{"compound": "Sr3SiO", "space_group": "Pnma", "system": "fluorine substituting for oxygen (F(O)), at the allowed chemical potentials that minimize its formation energy", "method": "r2SCAN+rVV10 with HSE06 band edges", "charge-state +1 formation energy (EF at the VB maximum) [eV]": 0.02, "charge-state 0 formation energy (EF at the VB maximum) [eV]": 0.71}
{"compound": "alpha-P3N5", "space_group": "C2/c", "method": "r²SCAN", "P–N nearest-neighbor distance [Å]": 1.55}
{"compound": "2H-SnS2", "space_group": "P-3m1, trigonal", "system": "erbium substituting for tin", "method": "r2SCAN+rVV10 with HSE06 band edges", "remark": "4f levels left out", "transition level (+/−) above Ev [eV]": 0.69, "transition level (+/−) below Ec [eV]": 1.63}
{"compound": "SrAgVO4(001)", "space_group": "P21/m", "system": "O termination above Ag and V", "method": "r²SCAN", "calculated surface bandgap Eg [eV]": 2.90}
{"compound": "Pb3P2S8", "space_group": "P213", "system": "(110) surface, ending in half a plane of Pb2S4 over S", "method": "r2SCAN+rVV10", "surface energy per unit area [J/m²]": 0.39}
{"compound": "CaF2", "space_group": "Fm-3m", "system": "calcium vacancy (V(Ca))", "method": "HSE06", "double acceptor level (−/2−) above Ev [eV]": 1.89, "double acceptor level (−/2−) below Ec [eV]": 7.56}
{"compound": "Ca6GaN5", "space_group": "P63/mcm", "system": "iron substituting for gallium (Fe(Ga))", "method": "r2SCAN with HSE06 band edges", "remark": "further charges may be stable", "no. of unpaired e⁻ (charge +2)": 1, "no. of unpaired e⁻ (charge +1)": 2}
{"compound": "cinnabar-type HgSe", "system": "mercury-on-selenium antisite defect (Hg(Se)), at the allowed chemical potentials that minimize its formation energy", "method": "r2SCAN+rVV10 with HSE06 band edges", "formation energy (EF = Eg/2) [eV]": 0.75}
{"compound": "Cd2BeO3", "space_group": "Cmc21", "system": "lithium substituting for cadmium (Li(Cd))", "method": "HSE06", "remark": "further charges may be stable", "transition level (+/−) above Ev [eV]": 0.49, "transition level (+/−) below Ec [eV]": 1.65}
{"compound": "SrFeF5(001)", "space_group": "P21/c", "system": "F termination above F and F, from the bulk band edges", "method": "HSE06", "CBM depth below vacuum [eV]": 4.35}
{"compound": "Cu2O3", "space_group": "Fdd2", "system": "nitrogen substituting for oxygen (N(O)), 16b (0.02, 0.33, 0.12)", "method": "r2SCAN with HSE06 band edges", "no. of unpaired e⁻ (charge +1)": 0.00, "no. of unpaired e⁻ (charge 0)": 1}
{"compound": "RbBaMnO4(001)", "space_group": "Pnma", "system": "Ba termination above 2 O", "method": "r2SCAN+U", "Mn magnetic moment (topmost sites, within atomic spheres) [μB]": 1.52}